Formula & Space group & Case & Functional & Result \\
\hline
Na$_{2}$ZnNCl & #123 & - & r2SCAN+rVV10 with independent particles and HSE06's gap & independent-particle electronic dielectric constant 3.66; polarization anisotropy of the absorption onset 0.20 eV; maximum theoretical power conversion efficiency (PCE) of a solar absorber layer 500 nm thick 0.6 %; α(589 nm) 0.00 per μm \\
NaMg$_{4}$AlP$_{4}$ & #12 & - & an independent-particle absorption spectrum (r2SCAN, shifted to HSE06's gap) & independent-particle electronic dielectric constant 7.67; zero-frequency birefringence at the independent-particle level 0.035; index of refraction n(λ → ∞) at the independent-particle level 2.77; polarization anisotropy of the absorption onset 0.65 eV; calculated optical absorption edge minus bandgap 0.37 eV \\
GaTeI & #58 & gap: own, wavelength: 2000, thickness: 500 & r2SCAN+rVV10 with independent particles and r2SCAN+rVV10's gap & independent-particle electronic dielectric constant 7.46 \\
SnSbSF3 & Pm & - & r2SCAN with independent particles and HSE06's gap & independent-particle electronic dielectric constant 4.29; Abbe number 12.7; polarization anisotropy of the absorption onset 0.34 eV; maximum theoretical power conversion efficiency (PCE) of a solar absorber layer 500 nm thick 2.4 %; α(589 nm) 0.00 per μm \\
KZnSb & #194 & - & r2SCAN+rVV10 with independent particles and HSE06's gap & independent-particle electronic dielectric constant 8.89; polarization anisotropy of the absorption onset 1.05 eV; maximum theoretical power conversion efficiency (PCE) of a solar absorber layer 500 nm thick 32.2 %; α(589 nm) 11.17 per μm \\
NaZn$_{3}$GaO$_{5}$ & #1 & gap: HSE06, wavelength: 589, thickness: 500 & r2SCAN with independent particles and HSE06's gap & independent-particle electronic dielectric constant 3.37 \\
RbP$_{4}$N$_{7}$ & #62 & - & r2SCAN with independent particles and HSE06's gap & independent-particle electronic dielectric constant 3.80; Abbe number 47.6; polarization anisotropy of the absorption onset 0.37 eV; α(589 nm) 0.00 per μm \\
Al$_{9}$BAsN$_{9}$ & #156 & - & an independent-particle absorption spectrum (r2SCAN+rVV10, shifted to HSE06's gap) & independent-particle electronic dielectric constant 4.67; zero-frequency birefringence at the independent-particle level 0.006; index of refraction n(λ → ∞) at the independent-particle level 2.16; polarization anisotropy of the absorption onset 1.13 eV; calculated optical absorption edge minus bandgap 2.61 eV \\
La$_{2}$(N$_{2}$)(CN$_{2}$) & #166 & - & r2SCAN+rVV10 with independent particles and HSE06's gap & independent-particle electronic dielectric constant 5.73; polarization anisotropy of the absorption onset 0.60 eV; maximum theoretical power conversion efficiency (PCE) of a solar absorber layer 500 nm thick 8.4 %; α(589 nm) 0.00 per μm \\
AsSeI & P21/c & - & r2SCAN+rVV10 with independent particles and r2SCAN+rVV10's gap & independent-particle electronic dielectric constant 10.34; polarization anisotropy of the absorption onset 0.27 eV \\
Cs4BeAs2 & R-3m & - & an independent-particle absorption spectrum (r2SCAN, shifted to HSE06's gap) & independent-particle electronic dielectric constant 4.99; polarization anisotropy of the absorption onset 0.03 eV; calculated optical absorption edge minus bandgap 0.63 eV \\
PbHg2Br3Cl3 & R3 & gap: HSE06, wavelength: 589, thickness: 500 & r2SCAN+rVV10 with independent particles and HSE06's gap & independent-particle electronic dielectric constant 4.87 \\
Na2O2 & P-62m & - & r2SCAN+rVV10 with independent particles and HSE06's gap & independent-particle electronic dielectric constant 2.33; Abbe number 49.6; polarization anisotropy of the absorption onset 1.08 eV; α(589 nm) 0.00 per μm \\
BSeCl & #38 & - & r2SCAN+rVV10 with independent particles and HSE06's gap & independent-particle electronic dielectric constant 4.18; polarization anisotropy of the absorption onset 1.12 eV; maximum theoretical power conversion efficiency (PCE) of a solar absorber layer 500 nm thick 8.0 %; α(589 nm) 0.00 per μm \\
TcO3F & P21/c & - & r2SCAN+rVV10 with independent particles and HSE06's gap & independent-particle electronic dielectric constant 5.03; Abbe number 15.4; polarization anisotropy of the absorption onset 0.27 eV; α(589 nm) 0.00 per μm \\
LaAuOTe & P4/nmm & - & r2SCAN with independent particles and r2SCAN's gap & independent-particle electronic dielectric constant 9.86; polarization anisotropy of the absorption onset 0.61 eV \\